{"compound": "triclinic SnHg₂GeAs₃P", "space_group": "P1", "method": "vdW-DF-cx", "remark": "doubtful: it includes the strain energy of another functional's geometry", "energy of mixing from Hg2SnGeP4 and Hg2SnGeAs4 in the I-4 structure [meV/atom]": 1.428}
{"compound": "Hg2SnGeAs2P2", "space_group": "C2", "method": "B1WC", "energy of mixing from Hg2SnGeP4 and Hg2SnGeAs4 in the I-4 structure [meV/atom]": 6.390}